Simulation summary

C14H18Br2N2Pd [P-1], at 6 GPa; r²SCAN+D3(BJ) (remark: doubtful); CBM effective mass 2.72 m_0
NbTaO5 [Pm, #6], under an applied pressure of 5 GPa; PBEsol; computed Eg^dir 2.795 eV
ordered Ba1.5Ca0.5CoO4 [P-3m1, #164]; PBEsol (remark: not the ground state); average volume per atom 15.8 Å³/atom
CrTaTi4Ge4 [P3m1, #156]; PET-OMat-S (machine-learned potential); lowest zone-centre optic mode frequency (negative when imaginary) -63.70 cm^-1
ordered Cs0.5K0.5CaBi [P4mm, #99]; HSE06; unit-cell edge length a 5.477 angstrom; c-axis length 8.762 angstrom; density ρ 4.234 g/cm³; mean nearest-neighbor separation 3.444 angstrom
C7H3F2P [P2_1/m, #11]; HSE06+D3(BJ); computed Eg^dir 3.645 eV
BaV4O6 [P4/mmm]; PBEsol; E_form -2.51 eV/atom
Mn2MgCl6 [C2/m, #12]; HSE06 (remark: not the ground state); computed electronic band gap 4.65 eV
NaN3 [R-3m, #166]; LDA; reciprocal of the direction-averaged inverse hole effective mass 1.984 m_0
BiLaO2Te [P2_1/m, #11]; HSE06; strong optical absorption onset E_onset at 10 μm⁻¹ 3.106 eV; reflectivity R(λ = 589 nm) 26.92 %; index of refraction at 589 nm 3.156; Im(ñ) at 589 nm 0.000; index of refraction at 193 nm 1.682; Im(ñ) at 193 nm 1.722
Pb6S3SeTe2 [Cm]; PBEsol; density ρ 6.661 g/cm³; mean nearest-neighbor separation 2.874 angstrom; unit-cell edge length a 15.86 angstrom; b lattice parameter 4.502 angstrom; c-axis length 11.78 angstrom; lattice parameter β (conventional cell) 97.18 °
HgCdAgBSe4 [I-4, #82], [100] axis strained uniaxially by +1%; GW (G0W0@r²SCAN); computed Eg^dir 0.783 eV
Mo2AgAlO8 [P-3m1, #164]; HSE06+BSE; electron–hole binding energy of the lowest direct excitonic state 1.787 eV; first bright exciton energy EX 3.696 eV; refractive index n at 589 nm with electron-hole interaction 2.002
Ba3Ge2Si2 [Immm, #71], under an applied pressure of 6 GPa; LDA; density of states within about 0.2 eV of the Fermi energy 0.544 states/eV per atom
NbIrAgAl [P42/mmc]; PET-OMat-S (machine-learned potential); compression modulus 177 GPa
Ag2CdSiSe3Te [Cm], at 0.5 GPa; r²SCAN0; computed electronic band gap 2.09 eV